Formula; Symmetry; Functional; Result
La₂Pd₄GaAl; P3̄m1; DFT-r2SCAN; "modulus of the gallium nuclear quadrupole coupling e²Qq/h 41.1 MHz; highest pure quadrupole resonance frequency of gallium 20.6 MHz; principal EFG component V_zz at the Al site 3.44 ×10²¹ V/m²; asymmetry parameter of the electric field gradient at Al 0.00; modulus of the aluminum nuclear quadrupole coupling e²Qq/h 12.2 MHz; highest pure quadrupole resonance frequency of aluminum 3.65 MHz"
Pt₂ZnAl₂; P3̄m1; DFT-r2SCAN; "modulus of the aluminum nuclear quadrupole coupling e²Qq/h 8.42 MHz; highest pure quadrupole resonance frequency of aluminum 2.53 MHz"
Li₂AcInO₄; I4̄2m; DFT-r2SCAN; "modulus of the indium nuclear quadrupole coupling e²Qq/h 7.72 MHz; highest pure quadrupole resonance frequency of indium 1.29 MHz; principal EFG component V_zz at the Ac site -3.28 ×10²¹ V/m²; asymmetry parameter of the electric field gradient at Ac 0.00; principal EFG component V_zz at the O site 5.47 ×10²¹ V/m²; asymmetry parameter of the electric field gradient at O 0.13"
Ba2ScRuO6; Fm-3m; DFT-r2SCAN; "modulus of the scandium nuclear quadrupole coupling e²Qq/h 0.949 MHz; highest pure quadrupole resonance frequency of scandium 0.203 MHz; principal EFG component V_zz at the Ru site -0.025 ×10²¹ V/m²; asymmetry parameter of the electric field gradient at Ru 0.00; modulus of the ruthenium nuclear quadrupole coupling e²Qq/h 0.279 MHz; highest pure quadrupole resonance frequency of ruthenium 0.084 MHz"
Ag₃Zn₂In₂; P1̄; DFT-r2SCAN; "modulus of the indium nuclear quadrupole coupling e²Qq/h 242 MHz; highest pure quadrupole resonance frequency of indium 40.0 MHz"
C₁₇H₁₃ClN₂O; P1̄; r2SCAN+rVV10; "modulus of the chlorine nuclear quadrupole coupling e²Qq/h 68.9 MHz; highest pure quadrupole resonance frequency of chlorine 34.5 MHz"
NaCdAlCl₆; P312; r2SCAN+rVV10; "modulus of the chlorine nuclear quadrupole coupling e²Qq/h 20.6 MHz; highest pure quadrupole resonance frequency of chlorine 11.3 MHz"
anti-Ruddlesden-Popper Ca4Sb2O; I4/mmm; r2SCAN+rVV10; "modulus of the oxygen nuclear quadrupole coupling e²Qq/h 2.00 MHz; highest pure quadrupole resonance frequency of oxygen 0.601 MHz"
SrMnInCl5; C2/c; r2SCAN+U+rVV10; "modulus of the manganese nuclear quadrupole coupling e²Qq/h 14.3 MHz; highest pure quadrupole resonance frequency of manganese 3.96 MHz; principal EFG component V_zz at the In site 6.89 ×10²¹ V/m²; asymmetry parameter of the electric field gradient at In 0.56; modulus of the indium nuclear quadrupole coupling e²Qq/h 129 MHz; highest pure quadrupole resonance frequency of indium 20.9 MHz"
Cs2MgBr4; I4/mmm; r2SCAN+rVV10; "modulus of the magnesium nuclear quadrupole coupling e²Qq/h 2.93 MHz; highest pure quadrupole resonance frequency of magnesium 0.880 MHz"
KScCu₂P₂; P3̄m1; DFT-r2SCAN; "modulus of the scandium nuclear quadrupole coupling e²Qq/h 0.948 MHz; highest pure quadrupole resonance frequency of scandium 0.203 MHz; principal EFG component V_zz at the Cu site 8.59 ×10²¹ V/m²; asymmetry parameter of the electric field gradient at Cu 0.00; modulus of the copper nuclear quadrupole coupling e²Qq/h 45.7 MHz; highest pure quadrupole resonance frequency of copper 22.9 MHz"
MnCrVS4; Cm; DFT-r2SCAN; "modulus of the chromium nuclear quadrupole coupling e²Qq/h 7.26 MHz; highest pure quadrupole resonance frequency of chromium 3.73 MHz; principal EFG component V_zz at the V site -1.33 ×10²¹ V/m²; asymmetry parameter of the electric field gradient at V 0.64; modulus of the vanadium nuclear quadrupole coupling e²Qq/h 1.68 MHz; highest pure quadrupole resonance frequency of vanadium 0.344 MHz"
Al₂TiCl₈; C2/c; r2SCAN+U+rVV10; "modulus of the titanium nuclear quadrupole coupling e²Qq/h 28.5 MHz; highest pure quadrupole resonance frequency of titanium 5.98 MHz"
CsZn₂HP₂O₈; Cmce; DFT-r2SCAN; "modulus of the zinc nuclear quadrupole coupling e²Qq/h 4.51 MHz; highest pure quadrupole resonance frequency of zinc 1.32 MHz; principal EFG component V_zz at the H site 0.42 ×10²¹ V/m²; asymmetry parameter of the electric field gradient at H 0.61; modulus of the hydrogen nuclear quadrupole coupling e²Qq/h 0.029 MHz; highest pure quadrupole resonance frequency of hydrogen 0.026 MHz"
LaZn₂P₂; P3̄m1; DFT-r2SCAN; "modulus of the zinc nuclear quadrupole coupling e²Qq/h 0.774 MHz; highest pure quadrupole resonance frequency of zinc 0.232 MHz; principal EFG component V_zz at the P site -2.04 ×10²¹ V/m²; asymmetry parameter of the electric field gradient at P 0.00"
ScPd4Cu; Cmmm; DFT-r2SCAN; "modulus of the copper nuclear quadrupole coupling e²Qq/h 17.3 MHz; highest pure quadrupole resonance frequency of copper 8.66 MHz"